Compound & System & Functional & Remark & Electric field across the film thickness (negative when opposing the polarisation) [MV/cm] \\
\hline
Ti(0001)/w-Zn$_{0.67}$Mg$_{0.33}$O(0001)/Ti(0001) junction in short circuit & single-domain film of 8 cation layers, zigzag-chain ordering of the minority cation, hcp Ti coherently strained to the film & r²SCAN+rVV10 & not checked against measurements; an electrode reconstructed; an interface reacted; a band edge is near the Fermi level in r2SCAN+rVV10, so carriers may spill into the film & 1.5 \\
shorted capacitor of polar (Pca21) Hf0.5Zr0.5O2 (001) on Ti-ended TiN(111) and under Al(111) & 8 cation planes thick, ordered alloy, rock-salt TiN and fcc Al strained to fit the film, abrupt single-domain model, polarization counted from cubic fluorite, polarized toward the top interface & RPBE on r²SCAN+rVV10 geometries & not checked against measurements; the top electrode is strained by up to 6.9%; an electrode reconstructed & 3.8 \\
shorted MIM capacitor with a wurtzite AlN(0001) dielectric and Nb(111) electrodes & 8 cation layers thick, bcc Nb strained to match the film, abrupt interfaces, single domain & PBEsol on r²SCAN+rVV10 geometries & not checked against measurements; an electrode reconstructed & 1.1 \\
orthorhombic (Pca2_1) Hf$_{0.5}$Zr$_{0.5}$O$_2$(001) ferroelectric capacitor with O-terminated IrO$_2$(100) electrodes at zero bias & 8 cation planes thick, ordered alloy, rutile IrO2 strained to fit the film, abrupt single-domain model, polarization counted from cubic fluorite, with 1 O added for each outermost cation at its top interface, polarized toward the top interface & TASK on r²SCAN+rVV10 geometries & not checked against measurements; carriers spilled into the film in r2SCAN+rVV10, so barriers and fields reflect a pinned band edge, not the interface & 8.5 \\
short-circuited LaNiO$_3$(001)/ZrO$_2$(001)/LaNiO$_3$(001) capacitor with a polar Pca2_1 film and LaO-terminated electrodes & 8 cation layers thick, cubic perovskite LaNiO$_3$ electrodes strained to the film, abrupt single-domain model, P relative to cubic fluorite & r²SCAN+rVV10 & not checked against measurements; the electrode is strained by up to 5.7%; an electrode reconstructed & -2.1 \\
metal-ferroelectric-metal stack of (001)-oriented P4mm PbZr$_{0.5}$Ti$_{0.5}$O$_3$ and Au(001) electrodes at zero bias & film 17 cation planes thick, (Zr,Ti)O$_2$ termination, ordered-alloy model, Au (fcc) strained to fit the film, abrupt monodomain interfaces & TASK on r²SCAN+rVV10 geometries & not checked against measurements; sensitive to the k-mesh & -4.2 \\
a shorted capacitor of polar (Pca21) Hf0.5Zr0.5O2 (001) between Pt(111) electrodes & 8 cation planes thick, ordered alloy, fcc Pt strained to fit the film, abrupt single-domain model, polarization counted from cubic fluorite & LDA on r²SCAN+rVV10 geometries & not checked against measurements; the electrode is strained by up to 5.7%; an electrode reconstructed & 2.2 \\
orthorhombic (Pca2_1) ZrO$_2$(001) ferroelectric capacitor with N-terminated ZrN(111) electrodes at zero bias & 8 cation planes thick, rock-salt ZrN strained to fit the film, single domain, polarization counted from cubic fluorite & RPBE on r²SCAN+rVV10 geometries & not checked against measurements; the electrode is strained by up to 6.2%; an electrode reconstructed; an interface reacted & -3.2 \\